Simulation summary

Within PET-OMat-S (machine-learned potential), a substitutional Mn impurity at the Mo site (site 6 of 7) in Mo13Nb3 [Amm2, #38] (1 in 26) is found to have a substitution energy of 0.5 eV.
Within PBEsol, a (10-10) film of GdPt2In (about 8 Å thick, with Dy for the outermost Gd) is found to have a mean distance to the nearest neighbour of 2.719 Å, a height between the outermost atoms of 6.173 Å and a distance from a replaced site to the nearest atom of the rest of the film of 2.818 Å.
The (100) surface of SrAuZn2Sn [I4mm] (4.4 Å film) was studied in r²SCAN, where its mean distance to the nearest neighbour equals 2.706 Å, its distance between the film's outermost nuclei equals 3.530 Å and its shortest distance between two atoms equals 2.572 Å.
A neutral Se antisite on the Hg site (site 1 of 4) in Hg4MgSeTe4 [Imm2, #44] (30-atom cell) was studied in HSE06, where its theoretical widest gap near the Fermi level equals 0.952 eV and its theoretical gap between filled and empty levels equals 0.952 eV.
Within PBEsol, a (010) thin film of ZnBeSe2 (about 8 Å thick ({110} on the underlying cubic axes), with Te for the outermost Se) is found to have a mean distance to the nearest neighbour of 2.331 Å, a height between the outermost atoms of 6.433 Å and a distance from a replaced site to the nearest atom of the rest of the film of 2.430 Å.
A substitutional Ag impurity at the Au site (5-fold site) in Zn4Au3Ba2Ge [P-4m2, #115] (16.7% Ag) was studied in BEEF-vdW, where its density of states within about 0.4 eV of the Fermi level equals 0.463 states/eV per atom.
Within r²SCAN, a substitutional Rb impurity at the K site (8-fold site) in NbK3O8 [I-42m, #121] (1 in 12) is found to have a substitution energy of 0.1 eV.
A (110)-oriented surface of TiGeO4 [C2/m, #12] (3.5 Å film) was studied in HSE06, where its mean distance to the nearest neighbour equals 1.809 Å, its distance between the film's outermost nuclei equals 2.481 Å and its shortest distance between two atoms equals 1.748 Å.
A nanosheet of ordered GaSe0.75S0.25 [Pmc2_1, #26] (2 layers) was studied in r²SCAN-L, where its theoretical band gap equals 2.0 eV.
Within HSE06, a (100)-oriented surface of ordered Cd0.8Zn0.2Te [I-4, #82] (10.1 Å film) is found to have an ionization potential of 5.6 eV.
AlNi2P [P2_1/c, #14] was studied in MACE-MPA-0 (machine-learned potential), where its shear modulus (Hill average) equals 59.31 GPa, its Young's modulus (Hill average) equals 156.4 GPa, its Poisson's ratio (Hill average) equals 0.318, its longitudinal speed of sound in a polycrystal equals 6.189 km/s, its transverse speed of sound in a polycrystal equals 3.195 km/s and its elastic Debye temperature equals 458.6 K.
A (100)-oriented surface of NbCa2N3 [C2/c, #15] (9.2 Å film) was studied in r²SCAN, where its surface energy equals 1.3 J/m².